First-principles data

Crystal; Space group; Case; Functional; Mean atomic volume [A^3/atom]
rhenium hexachloride; P-31m; -2% biaxial strain in the (0001) plane; r2SCAN+rVV10; 22.8
C5H5NTe3; P-1; at 4.5 GPa; rVV10; 12.5